First-principles data

We ran r2SCAN on BaMg2FeH8 (space group P-3m1) and found that its basal-plane hole effective mass is 17 m0 and its m*_h,∥c is 2.6 m0. We ran r2SCAN on Ca7SnN6 (space group Ibam) and found that its hole effective mass along the a axis is 2.2 m0, its m*_h,∥c is 2.8 m0 and its hole eff. mass (b direction) is 19 m0. When GdErH2Br4 (space group P-6m2) is calculated with r²SCAN+rVV10, the basal-plane hole effective mass is 1.9 m0 and the m*_h,∥c is 1.3 m0. We ran r²SCAN+rVV10 on Ni3P2Se8 (space group P-3m1) and found that its basal-plane hole effective mass is 2.5 m0 and its m*_h,∥c is 1.1 m0. We ran r2SCAN on InGeIrO6 (space group P-31c) and found that its basal-plane hole effective mass is 0.72 m0 and its m*_h,∥c is 19 m0. When SrPbCl4 (space group I4_1/amd) is calculated with r²SCAN+rVV10, the basal-plane hole effective mass is 1.3 m0 and the m*_h,∥c is 5.2 m0. We ran r2SCAN on Nb8O3(PO4)(P2O7)7 (space group P1) and found that its hole effective mass along the a axis is 3.1 m0 and its m_h* along [01−1] is 15 m0. We ran r2SCAN on Ca2MnP2 (space group Ibam) and found that its hole eff. mass (b direction) is 0.81 m0, its hole effective mass along the a axis is 2.9 m0 and its m*_h,∥c is 3.8 m0. When C14H22O2 (space group P21) is calculated with r²SCAN+rVV10, the hole mass along an axis tilted 16° from [10−1] is 36 m0 and the hole eff. mass (b direction) is 48 m0. When K5USe5 (space group C2/m) is calculated with r²SCAN+rVV10, the hole eff. mass (b direction) is 6.3 m0, the hole mass along an axis tilted 22° from [101] is 29 m0 and the hole mass along an axis tilted 8° from [10−1] is 42 m0. We ran r²SCAN+U on KCoSbF6 (space group P3) and found that its basal-plane hole effective mass is 3.3 m0. We ran r2SCAN on RaTcH9 (space group P6_3/mmc) and found that its basal-plane hole effective mass is 1.6 m0 and its m*_h,∥c is 1.1 m0.